Calculated properties

[dielectric-dependent r²SCAN hybrid on r²SCAN geometries] ZnO (P63mc), threading screw (c-type) dislocation, Burgers vector [0001], line along [0001], lowest core structure found, dipole array with cores 19 Å apart (remark: the same calculation in HSE06 missed its lab check; the double 6 ring is named only for its starting structure): topmost filled level measured from the top of the bulk valence band, at a bulk gap of 3.36 eV = 0.12 eV, lowest unoccupied level relative to the bulk VBM (bulk band gap 3.36 eV) = 3.24 eV
[ωB97M-V//ωB97X-D3(BJ)] gaseous CrOF3, name: trifluorooxochromium (remark: not checked against measurements; unsure, as CCSD(T) disagrees; the double hybrid and the other functionals disagree): vertical IE = 12.03 eV, AIE = 11.56 eV